Task: estimate the DFT (r2SCAN) result for the Ge$_{\mathrm{Si}}$–N$_{\mathrm{O}}$ pair in α-quartz silica (charge -1, atom: Ge with 1 N at 1.72 Å and 3 O at 1.78 to 1.79 Å, part of the defect).
Answer: Bader charge of Ge (ground state) 2.40 e

Q: What does r2SCAN+rVV10 give for perovskite (SrTiO$_{3}$)_4 containing 1 substitutional Ba at Sr positions ((001) film at +2% biaxial strain, space group Pmm2) (remark: not checked against measurements; functionals give different space groups; for one orientation of the dopants)?
A: The computed band gap is 2.55 eV.

Q: What does HSE06 (relaxed in HSE06) give for oxygen vacancy, low-density amorphous InGaZnO$_{4}$, 5.53 g/cc (remark: a learned potential made the glass; not checked against measurements; the RPA puts such levels lower in energy)?
A: The standard deviation over samples of the transition level (+2/0, between each charge's most stable site) is 0.11 eV.

Task: estimate the hybrid DFT (HSE06) result for N_O + F near the interface of amorphous Al$_{2}$O$_{3}$ on amorphous InGaZnO$_{4}$ (within non-crystalline InGaZnO$_{4}$, 2.5 Å from interface no. 1) (remark: one site in one model; includes a wider rearrangement of the stack; its depth differs with its charge; not checked against measurements).
Answer: passivation reaction energy (negative if exothermic) exchanging atoms with F2 molecules (Fermi level at mid-gap of amorphous InGaZnO4) -2.00 eV and passivation reaction energy (negative if exothermic) from HF, releasing 1/2 H2 (Fermi level at mid-gap of amorphous InGaZnO4) 0.91 eV

Task: estimate the r2SCAN+rVV10 result for one Cu atom on free-standing graphene with a divacancy whose 4 rim atoms are replaced by N and O in turn (remark: this method missed its lab check).
Answer: binding energy (at its deepest site, against the free atom, positive if bound) 3.02 eV, energy relative to the free atom (at the transition state for passing through) -2.98 eV, energy relative to bulk Cu (at its deepest site) 1.12 eV, energy relative to bulk Cu (at the transition state for passing through) 1.16 eV, energy relative to an adatom on the pristine sheet (at its deepest site) -2.39 eV and energy relative to an adatom on the pristine sheet (at the transition state for passing through) -2.35 eV

Q: What does DFT (r2SCAN) give for a Ga atom (with a share of the trapped electrons; neighbours O at 1.85, 1.88 and 1.91 Å; nearest metal Ga at 2.48 Å; 3.45 Å from the defect) at interstitial H (charge -1; as a hydroxyl; nearest metals Ga at 2.6 Å, Zn at 2.7 Å, Ga at 3.1 Å, Ga at 3.2 Å and Ga at 3.3 Å) in amorphous oxide of Ga and Zn in the atomic ratio 5:1 (remark: a learned potential made the glass; metals trap two of the electrons, and in HSE06 such forms are almost never as stable as charge +1; includes a lasting rearrangement of the glass)?
A: The gain of s electrons in the atom's sphere (relative to the same atom without the defect) is 0.07.

Q: What does PBEsol + Boltzmann transport with a constant mean free path give for scandium copper silicide (ScCuSi) (space group P-62m, No. 189) (at the r2SCAN equilibrium geometry) (remark: the same calculation in r2SCAN missed its lab check; so anisotropic that a polycrystal's value can lie far from the mean)?
A: The ordinary weak-field Hall coefficient at 295 K (negative if electron-like) (field along a) is -8.83 ×10⁻¹⁰ m³/C, the ordinary weak-field Hall coefficient at 295 K (negative if electron-like) (field along c) is 19.9 ×10⁻¹⁰ m³/C and the ordinary weak-field Hall coefficient at 295 K (negative if electron-like) (averaged over directions) is 0.740 ×10⁻¹⁰ m³/C.

Task: estimate the harmonic transition-state theory on r2SCAN+rVV10//rev-vdW-DF2 result for the reaction NH2NH* → NHNH* + H* on Ru(0001) precovered with 9.8 F per nm² (1.02 nm² cell) (remark: the same calculation in rev-vdW-DF2 missed its lab check on clean surfaces' barriers).
Answer: log10 of the forward rate constant in s⁻¹ (200 °C) -7.7, log10 of the forward rate constant in s⁻¹ (300 °C) -3.9, log10 of the forward rate constant in s⁻¹ (400 °C) -1.2 and log10 of the backward rate constant in s⁻¹ (300 °C, per site at unit coverages) 2.7

Q: What does rev-vdW-DF2 on r2SCAN+rVV10 geometries give for one Al atom on free-standing monolayer 1T-SnS2 with one S vacancy in the upper face (remark: the same calculation in r2SCAN+rVV10 missed its lab check; may not be converged; the highest hop lies on one face, not in the crossing)?
A: The energy relative to the free atom (at the transition state for passing through) is -2.49 eV and the energy relative to an adatom on the pristine sheet (at the transition state for passing through) is 1.18 eV.

Task: estimate the r2SCAN with half a core hole result for an O atom (neighbours In at 2.05 Å (which has 5 O), In at 2.07 Å (5 O), In at 2.14 Å (4 O); 2.44 Å from the defect) at an O vacancy (charge 0; the missing O was bonded to 4 In; nearest metals In at 1.6 Å, In at 2.0 Å, In at 2.2 Å, In at 2.6 Å and Ga at 3.7 Å) in non-crystalline In–Ga–Zn oxide with [In]:[Ga]:[Zn] = 4:1:1 (broadened by 1 eV, energy scale aligned to the experimental peak of ZnO) (remark: such values missed their lab check; a learned potential made the glass; it may ionize in a larger cell).
Answer: onset of the O K-edge absorption (where the cross-section reaches 0.25 Mb) 530.67 eV, centroid of the O K-edge absorption (over 528 to 548 eV) 538.25 eV, peak energy of the O K-edge absorption (1st of 5 peaks) 532.6 eV, peak energy of the O K-edge absorption (2nd of 5 peaks) 535.9 eV, peak energy of the O K-edge absorption (3rd of 5 peaks) 540.4 eV and peak energy of the O K-edge absorption (4th of 5 peaks) 542.1 eV

Q: What does DFT (r2SCAN) give for interstitial C (C$_{\mathrm{i}}$) diffusion in rock-salt zirconium nitride (path: the lowest for long-range travel) (remark: not checked against measurements)?
A: The migration barrier is 2.17 eV, the migration volume (positive if pressure raises the barrier) is 0.8 Å³, the slope of the migration barrier with tensile biaxial strain in the (001) plane is -21 meV/% and the slope of the migration barrier with tensile strain under uniaxial stress along [100] is -9 meV/%.

Q: What does DFT-LDA give for HfO$_{2}$ in space group Pca2₁ (No. 29) ((011)-oriented film under 0% epitaxial (biaxial) strain, coherent switching by the shift-across (SA) path through Pbcm) (remark: the same calculation in r2SCAN+rVV10 missed its lab check; real films switch at far lower fields)?
A: The intrinsic coercive field from the path's steepest slope (forward) is 18.7 MV/cm and the intrinsic coercive field from the path's steepest slope (backward) is 18.7 MV/cm.

Task: estimate the B3LYP-D4/C-PCM result for aqueous-phase B–O bond scission by H2O in the B(OH)F–OSi(OH)$_{3}$ cluster model of borosilicate glass (+3 explicit H2O, pure H2O, associative) (remark: this method missed its lab check).
Answer: Gibbs energy rise at 25 °C (between the two points that set ωB97M-V's barrier) 24.6 kJ/mol

Task: estimate the DFT (r2SCAN) result for a Ga atom (neighbours O at 1.85, 1.86, 1.89 and 1.90 Å; nearest metal Zn at 2.79 Å; 2.99 Å from the defect) at interstitial H (charge 0; as H on metal; nearest metals Zn at 1.8 Å, Ga at 2.5 Å, Ga at 2.9 Å, Ga at 3.0 Å and Ga at 3.1 Å) in non-crystalline In–Ga–Zn oxide with [In]:[Ga]:[Zn] = 1:2:1 (remark: a learned potential made the glass; this form is never the stable one in HSE06).
Answer: net s spin on the atom (in its PAW sphere) -0.001 electrons, net p spin on the atom (in its PAW sphere) -0.001 electrons and net d spin on the atom (in its PAW sphere) 0.000 electrons

Task: estimate the r2SCAN+rVV10 result for polar orthorhombic (Pca21) Hf0.5Zr0.5O2 with Y on 6.25% of the cation sites and compensating vacancies on 1.56% of the O sites ((001) film at -1% biaxial strain, one quasi-random Hf15Zr15Y2O63 cell, uniform polarization reversal through the tetragonal structure) (remark: this method missed its lab check; real films switch at far lower fields).
Answer: intrinsic coercive field from the path's steepest slope (forward) 10.6 MV/cm and intrinsic coercive field from the path's steepest slope (backward) 7.7 MV/cm

Q: What does HSE06 ΔSCF on r2SCAN geometries give for an O atom (of a hydroxyl; neighbours Zn at 1.94 Å (which has 4 O), Zn at 1.97 Å (4 O), Zn at 2.09 Å (4 O); H at 1.015 Å; 1.02 Å from the defect) at interstitial H (charge +1; as a hydroxyl; nearest metals Zn at 2.4 Å, Zn at 2.5 Å, Zn at 2.5 Å, Zn at 2.5 Å and In at 2.6 Å) in amorphous oxide of In and Zn in the atomic ratio 1:3 (remark: a learned potential made the glass; without the cell's charged background, about 0.2 eV higher per unit of positive charge)?
A: The core-level O 1s binding-energy shift (relative to its element's mean in the defect-free film) is 1.65 eV.

Task: estimate the TASK on r2SCAN+rVV10 geometries result for a ferroelectric o-phase (Pca21) Hf$_{0.5}$Zr$_{0.5}$O$_{2}$ (001) layer between two grounded W (110) contacts (8 cation planes thick, ordered alloy, bcc W strained to fit the film, abrupt single-domain model, polarization counted from cubic fluorite, with W in place of all the outermost cations and 1 O added for each outermost cation at its top interface) (remark: not checked against measurements).
Answer: difference between the polarities in the two interfaces' mean electron barrier (polarized up minus down) -0.73 eV

Q: What does transition-state theory on RPBE//r2SCAN+rVV10 give for the reaction SiH4(g) + H* → SiH3* + H2(g) (exchange with a surface group; the molecule's Si atom gives one of its own H atoms to the leaving group, and takes the surface's) at a surface Si atom at a step's edge on H-covered (000-1) surface of the 4H polytype of SiC, with bilayer steps (2.62 nm² surface cell) (remark: not checked against measurements)?
A: The log10 of the rate of crossing the barrier in s⁻¹ (from the gas at 1 Torr, per free site, 1100 °C) is -3.1, the log10 of the rate of crossing the barrier in s⁻¹ (from the gas at 1 Torr, per free site, 1350 °C) is -1.6 and the log10 of the rate of crossing the barrier in s⁻¹ (from the gas at 1 Torr, per free site, 1600 °C) is -0.6.

Q: What does r2SCAN ΔSCF on r2SCAN+rVV10 geometries give for a C atom (in C2H6N; bonded to 3 H and N; one of 2 alike) of the adsorbed product of the step HfCp(NMe2)3 → Hf(C5H5)(NMe2)2* + NMe2* on clean TiN(100) (surface coverage 0.86 nm⁻²) (remark: not checked against measurements; the program warned about the relaxation's electronic state; the product may have lower forms)?
A: The initial-state part of the C 1s shift (relative to C bonded to 3 H and N in gaseous HfCp(NMe2)3, after adding the adsorbate-free surface's work function) is -0.01 eV.

Q: What does HSE06-D3(BJ)//r2SCAN+rVV10 give for the reaction Mg(OiPr)* + Cl* + iPrOH(g) → Mg(OiPr)2* + HCl(g) at a top Mg atom (originally bonded to 5 Cl) on (10-14) facet of MgCl$_{2}$ (1.56 nm² surface cell) (remark: not checked against measurements)?
A: The reaction energy of the ligand's uptake is 0.38 eV.

Q: What does r2SCAN with a full core hole give for an O atom (neighbours In at 2.00 Å (which has 5 O), In at 2.07 Å (5 O), In at 2.10 Å (6 O)) in amorphous oxide of In and Ga in the atomic ratio 3:1 (undefected host, quenched structure no. 2, broadening width 1 eV, energies corrected to reproduce the experimental peak in ZnO) (remark: such values missed their lab check; a learned potential made the glass)?
A: The onset of the O K-edge absorption (where the cross-section reaches 0.25 Mb) is 531.78 eV, the centroid of the O K-edge absorption (over 528 to 548 eV) is 538.01 eV, the peak energy of the O K-edge absorption (1st of 2 peaks) is 533.2 eV and the peak energy of the O K-edge absorption (2nd of 2 peaks) is 537.6 eV.

Q: What does DD-PBE0 give for an O vacancy in amorphous In-Ga-Zn oxide (In:Ga:Zn = 10:1:1) (177-atom sample no. 6, Fermi level at the conduction band minimum, against ½O2) (remark: a learned potential made the glass; not checked against measurements; corrected for the glass's own relaxation)?
A: The formation energy at the most stable site (charge +2) is 1.62 eV and the formation energy at the most stable site (charge 0) is 2.08 eV.

Task: estimate the scalar-relativistic r2SCAN result for an isolated neutral Ne–Cu atom pair (lowest state identified, spin-unrestricted SCF).
Answer: net number of unpaired spins (0.45 Å apart) 1, net number of unpaired spins (0.5 Å apart) 1, net number of unpaired spins (0.6 Å apart) 1, net number of unpaired spins (0.7 Å apart) 1, net number of unpaired spins (0.8 Å apart) 1 and net number of unpaired spins (0.9 Å apart) 1

Q: What does HSE06-D3(BJ)//r2SCAN+rVV10 with a CCSD(T) cluster correction give for the etch step (*Si)3Si• + CF3I(g) → (*Si)3SiI + CF3(g) (the dangling bond taking I from CF3I) on Si(111), with one F on each top Si atom (1.15 nm² cell) (remark: this method missed its lab check on barriers; no saddle was found; semilocal DFT tends to lower or remove radicals' barriers; the barrier from the intact adsorbed state is unknown)?
A: The overall barrier (largest rise from any state to a later one, desorption included) is 0.10 eV.